Calculated properties

Calculations on neutral V_Te in K2Cu2SnTe4 in Fmm2 with r²SCAN+rVV10 yield a M_tot(with vacancy) − M_tot(pristine) of 0.00 Bohr magnetons.
Calculations on neutral V_O in ordered PbHf0.5Ti0.5O3 in I4mm with r²SCAN+U yield a M_tot(with vacancy) − M_tot(pristine) of 0.00 Bohr magnetons.
Calculations on neutral V_Ga in Sm2RuGa3 in P63/mmc with r2SCAN (remark: 4f moments left out) yield a M_tot(with vacancy) − M_tot(pristine) of 0.00 Bohr magnetons.
Calculations on a neutral La vacancy in LaFeGeH in P4/nmm with r2SCAN yield a M_tot(with vacancy) − M_tot(pristine) of 0.00 Bohr magnetons.